Simulation summary

At the HSE06 hybrid DFT level, the (11-20) surface plane of AlHfNiPd in P-3m1 (10.4 Å thick) (remark: doubtful: it includes the strain energy of another functional's geometry) shows a surface energy γ of 2.02 J m-2.
At the AM05 level, As replacing Si in GeRhSi₂Sr in I4mm (sublattice concentration 1/10) (remark: doubtful: it includes the strain energy of another functional's geometry) shows a substitution energy of -0.11 eV.
According to HSE06 hybrid DFT, the (110) surface plane of Cd₂Mn₃O₈ in C2/m (5.0 Å thick) (remark: not the ground state) has a magnetization M of 0.69 μB/atom.
According to DFT (PBEsol), a neutral V vacancy (next to 4 Mo and 4 V) in V3Mo in Fm-3m (32-atom cell, V-rich) has a ΔE_f of 2.90 eV.
At the r2SCAN meta-GGA level, the (110) surface of Hf5NbRh4 in P4/mmm (9.3 Å film) shows a calculated electronic band gap of 0.00 eV.
At the HSE06 hybrid DFT level, Ir₂PuSi₂ in P4/nmm (remark: not the ground state) shows an electronic DOS in a window of about ±0.4 eV centered on the Fermi energy of 0.436 states/eV per atom, a spin polarization near the Fermi level of 11.40 % and a maximum spin magnetic moment on a single atom of 4.796 μB.
According to r2SCAN meta-GGA, Ru replacing Fe in ordered Sr₀.₇₅Ca₀.₂₅FeO₃ in P4/mmm (sublattice concentration 1/8) (remark: doubtful) has a substitution energy of 1.04 eV.
According to r2SCAN-L, a sheet of Ga8Te3Se5 in Cm (1 layer) has a calculated minimum vertical band gap of 1.799 eV.
According to HSE06 hybrid DFT, the (010) surface plane of O₄ScY in Cm (3.5 Å thick) has a calculated minimum vertical band gap of 4.279 eV.
According to DFT-LDA, AsBiPt in P2₁3 has an electronic DOS in a window of about ±0.4 eV centered on the Fermi energy of 0.239 states/eV per atom.
At the r2SCAN meta-GGA level, NbNiSi₂ in P4/nmm shows an a of 3.556 Å, a lattice constant c of 8.681 Å, a mass density of 6.287 g/cm³, an avg. NN distance r_NN of 2.442 Å and a mean interatomic distance between nickel and its 8 nearest neighbouring atoms of 2.404 Å.
According to r2SCAN+rVV10, Br replacing Cl (site 4 of 4) in Cl₈NW₂ in P-1 (sublattice concentration 1/24) has a substitution energy of 0.38 eV.